- zircon-type bismuth orthovanadate: HSE06 computed widest gap in the density of states around EF 3.720 eV, computed energy separation between the highest filled and lowest empty states 3.720 eV
- orthorhombic Ag2Se (silver(I) selenide) (space group Pnma), (100) surface, 10.5-Å-thick slab: HSE06 (remark: doubtful: it includes the strain energy of another functional's geometry) surface formation energy 0.25 J/m²
- rhombohedral Ag3Cu (space group R-3m), (10-10) surface, 8.1-Å-thick slab: r2SCAN work function Φ 4.30 eV
- ZnGa2O4 (space group Imma), neutral Zn vacancy, 28-atom cell, from the pure elements: HSE06 (remark: doubtful: it includes the strain energy of another functional's geometry) formation energy E_f 6.92 eV
- MAX-phase Ti2GaC, Pt on the Ga site, site fraction 1/8: r2SCAN unit-cell parameter a 3.062 angstrom, cell length c 13.35 angstrom, mean distance between the dopant and its 12 nearest neighbours 2.926 angstrom, relative change in volume per atom -0.457 %
- tetragonal Mg2MnIr5B2 (space group P4/mbm), neutral Mn on the Mg site, pure-element reservoirs, 40-atom supercell: HSE06 (remark: not the ground state; doubtful: it includes the strain energy of another functional's geometry) formation energy E_f 0.41 eV
- monoclinic GaAl5As3Sb3 (space group Pm), neutral Sb on the Ga site, cell size N_atoms = 48: GW (G0W0 from r2SCAN) computed widest gap in the density of states around EF 0.495 eV, computed energy separation between the highest filled and lowest empty states 0.312 eV
- ScGaO3 (space group C2/c), P substituting for O (next to 1 Ga and 2 Sc), 1 in 24: PBEsol total spin moment ms of the cell 1 Bohr magnetons, max. atomic spin moment ms 0.352 Bohr magnetons
- monoclinic Rb2WF4Cl2 (space group C2/m), (010) surface, 9.2-Å-thick slab: r2SCAN surface formation energy 0.32 J/m²
- PdNiP, (100) film, about 14 Å thick (on the ordered crystal's own axes): r2SCAN work function Φ 5.14 eV
- cubic V12Ir3Rh (space group Fm-3): MACE-MPA-0 (machine-learned potential) shear modulus (VRH average) 97.96 GPa, E_VRH 255.1 GPa, maximum phonon frequency at Γ (simulation cell) 211.1 1/cm, E_mix (ref. V3Ir and V3Rh, both Pm-3n) -0.669 meV per atom, VRH Poisson's ratio 0.302, speed of sound (longitudinal, polycrystalline) 5.882 km/s
- tetragonal Ca5Ge3 (space group I4/mcm), neutral He in an interstitial position, cell size N_atoms = 32: r2SCAN (remark: doubtful: the average over energy may be far from the value at the Fermi level itself, and can even change the other way) average DOS within approximately ±0.4 eV of the Fermi level 0.422 states/eV per atom
- Cu2HgSiS4 (space group Pmn21), Tl substituting for Hg, 1 in 4: r2SCAN total spin moment ms of the cell 0.946 Bohr magnetons, max. atomic spin moment ms 0.150 Bohr magnetons
- monoclinic Sr4MgZnSb4 (space group Cm): PBEsol (remark: doubtful) direction-averaged optical dielectric constant 11.61, mean long-wavelength refractive index 3.407
- BaAg6P2 (space group P4/mmm): HSE06 average DOS within approximately ±0.4 eV of the Fermi level 0.186 states/eV per atom
- CaZrMn4Si4 (space group P4/mmm), Ta substituting for Zr, 1 in 4: r2SCAN unit-cell parameter a 3.798 angstrom, cell length c 10.52 angstrom, mean distance between the dopant and its 16 nearest neighbours 3.038 angstrom, relative change in volume per atom -1.089 %